Calculated properties

HfPd$_8$Al$_2$ in Immm, #71, point defect $\mathrm{Hf_{i}}^{×}$, pure-element reservoirs, 33-atom supercell / r²SCAN / E$_{form}$: -1.4 eV
TiV$_2$Ru in F-43m, #216, neutral vanadium-on-Ti antisite, pure-element reservoirs, 32-atom supercell / PBEsol / E$_{form}$: 0.0 eV
Ca$_6$FeN$_5$ in P6$_3$/mcm, #193, point defect $\mathrm{N_{i}}^{×}$, pure-element reservoirs, 24-atom supercell / AM05 (remark: doubtful: it includes the strain energy of another functional's geometry) / E$_{form}$: -0.6 eV
Be$_4$CdZn$_3$Te$_8$ in P3m1, #156, point defect $\mathrm{V_{Te}}^{×}$ (site 6 of 8), pure-element reservoirs, 48-atom supercell / HSE06 (remark: doubtful: it includes the strain energy of another functional's geometry) / E$_{form}$: 1.4 eV
TaW$_5$Mo$_2$ in I4/mmm, #139, point defect $\mathrm{W_{Mo}}^{×}$, pure-element reservoirs, 32-atom supercell / PBEsol / E$_{form}$: 0.0 eV
Cd4Zn2S3Te3 in P1, neutral Cd vacancy (site 3 of 4), 24-atom cell, from the pure elements / LDA (remark: doubtful: it includes the strain energy of another functional's geometry) / E$_{form}$: 2.9 eV
Hf$_4$C$_3$Ge in P6$_3$/mmc, #194, point defect $\mathrm{V_{Hf}}^{×}$ (6-fold site), pure-element reservoirs, 48-atom supercell / r2SCAN-L (remark: doubtful: it includes the strain energy of another functional's geometry) / E$_{form}$: 7.6 eV
Ti$_3$Si$_5$C$_8$ in Pm, #6, point defect $\mathrm{V_{Si}}^{×}$ (site 5 of 5), pure-element reservoirs, 32-atom supercell / PBEsol (remark: doubtful: the cell, or its vacuum, may be too small for this result) / E$_{form}$: 6.5 eV